Simulation summary

Within harmonic transition-state theory on r²SCAN+rVV10//rev-vdW-DF2, Ni(CO)4* → Ni(CO)3* + CO* on the Al/Ni-terminated NiAl(110) surface with 12.8 preadsorbed Al atoms/nm² (slab cell with a surface area of 0.94 nm²) (remark: the same calculation in rev-vdW-DF2 missed its lab check on clean surfaces' barriers; the surface itself rearranges; the saddle has no imaginary mode on a rigid slab) is found to have a log10 of the reverse rate constant in s⁻¹ at 300 °C, per site at unit coverages of 4.3.
Ti(CH3)2Cp2 adsorbed on Si-terminated C54-TiSi2(111) precovered with 8.8 Cl per nm² (slab cell with a surface area of 1.82 nm²) was studied in rev-vdW-DF2 (remark: the surface itself rearranges; the layer rearranges into a lower form than its reference; may include a further rebuilding of the surface), where its minimum adsorbate–surface C–Si distance equals 2.01 angstrom, its maximum Ti-C bond length within the adsorbate equals 2.65 angstrom and its largest C-C bond length inside the adsorbate equals 1.43 angstrom.
NbN (No. 225) ((110) equi-biaxial tensile straining with free Poisson relaxation perpendicular to the plane) was studied in r2SCAN (remark: in r2SCAN the structure is unstable, or nearly so, even before it's strained), where its strain energy at 0.8% biaxial strain equals 2.0 meV atom⁻¹, its strain energy at 2% biaxial strain equals 12.7 meV atom⁻¹, its strain energy at 4% biaxial strain equals 49.8 meV atom⁻¹, its strain energy at 6% biaxial strain equals 106.1 meV atom⁻¹, its strain energy at 7% biaxial strain equals 139.5 meV atom⁻¹ and its strain energy at 7.5% biaxial strain equals 157.0 meV atom⁻¹.
polar orthorhombic (Pca21) ZrO2 with Zn on 3.12% of the cation sites and compensating vacancies on 1.56% of the O sites ((001) film at +2% biaxial strain, one quasi-random Zr31ZnO63 cell) was studied in r²SCAN+rVV10, where its density ρ equals 5.803 g/cm^3 and its effective frequency of the polar lattice vibrations equals 282 1/cm.
Al_Zr-V_O in m-ZrO2 (charge +2, spin 1/2, on the O site with 3 Zr at a mean 2.09 Å, about C1 symmetry, nucleus: Zr with 6 O at 2.02 to 2.22 Å, 2.15 Å from the atom with the most spin) was studied in DD-PBE0 on HSE06 geometries (remark: the isotropic part lacks core polarization), where its axial hyperfine parameter b of ⁹¹Zr (defined by A∥ = a + 2b) equals 0.49 MHz.
Within ωB97M-V//ωB97X-D3(BJ), the gas-phase ligand exchange TaH(CH3O)4 + SiH4 → TaH2(CH3O)3 + SiH3OCH3 is found to have an Eckart tunnelling factor κ at 100 °C for the highest TS of 1, an Eckart tunnelling factor κ at 200 °C for the highest TS of 1, an Eckart tunnelling factor κ at 300 °C for the highest TS of 1 and an Eckart tunnelling factor κ at 400 °C for the highest TS of 1.
Within HSE06, C_Al-Cl_O in α-Al2O3 (No. 167) (global-minimum configuration found for each charge state) (remark: not checked against measurements) is found to have a V_rel (q = 0) of 11.9 Å3, a dE_f/dε for biaxial strain in the (001) plane, tension positive, q = 0 of -316 meV/%, a strain sensitivity of the defect formation energy under [100] uniaxial tensile stress, signed minimum over orientations (q = 0) of -155 meV/% and a dE_f/dε for uniaxial stress ∥ [100] (ε > 0 in tension, q = 0, max. over orientations) of -69 meV/%.
Within optB86b-vdW on r²SCAN geometries, vacancy-mediated migration of Hf in MoN (No. 62) (substituting for Mo, with an Mo vacancy partner, cell setting b < c < a) (remark: not checked against measurements; the perfect host can distort, which makes this less sure; a structure wasn't relaxed in its final electronic state) is found to have a binding energy of the solute–vacancy pair (positive values mean binding) of 0.40 eV.